## Y₂Au₃Ga₂ in C2/m
r2SCAN meta-GGA results
real part of the dielectric constant at a wavelength of 633 nm: -2.9
imaginary part of the dielectric function at 633 nm: 21

## Ag2AuSbSe4 in I-4
r2SCAN+rVV10 results
real part of the dielectric constant at a wavelength of 633 nm: 8.1
imaginary part of the dielectric function at 633 nm: 3.4

## Y₂Ag₇ in Cmcm
r2SCAN meta-GGA results
real part of the dielectric constant at a wavelength of 633 nm: -9.3
imaginary part of the dielectric function at 633 nm: 13

## Mg4Ni2Ga3 in C2/m
r2SCAN meta-GGA results
real part of the dielectric constant at a wavelength of 633 nm: -7.5
imaginary part of the dielectric function at 633 nm: 18

## Sc₃Cu₂Ga in P4/mmm
r2SCAN meta-GGA results
real part of the dielectric constant at a wavelength of 633 nm: -0.56
imaginary part of the dielectric function at 633 nm: 16

## Ca₂AgAtO₆ in R3
r2SCAN meta-GGA results
real part of the dielectric constant at a wavelength of 633 nm: 1.9
imaginary part of the dielectric function at 633 nm: 2.1

## Sc₈SiSe₄S₃ in R3̄m
r2SCAN meta-GGA results
real part of the dielectric constant at a wavelength of 633 nm: 0.50
imaginary part of the dielectric function at 633 nm: 6.1

## Au2PdSn in F-43m
r2SCAN meta-GGA results
real part of the dielectric constant at a wavelength of 633 nm: -1.1
imaginary part of the dielectric function at 633 nm: 14

## TaNbCu2Al2 in Amm2
r2SCAN meta-GGA results
real part of the dielectric constant at a wavelength of 633 nm: -3.3
imaginary part of the dielectric function at 633 nm: 22

## Y₅NiCu₄ in P4/mmm
r2SCAN meta-GGA results
real part of the dielectric constant at a wavelength of 633 nm: -3.0
imaginary part of the dielectric function at 633 nm: 6.7

## Hf₂Zn₃In in Fmmm
r2SCAN meta-GGA results
real part of the dielectric constant at a wavelength of 633 nm: 2.9
imaginary part of the dielectric function at 633 nm: 18

## ScZrZn6 in P-6m2
r2SCAN meta-GGA results
real part of the dielectric constant at a wavelength of 633 nm: -2.6
imaginary part of the dielectric function at 633 nm: 16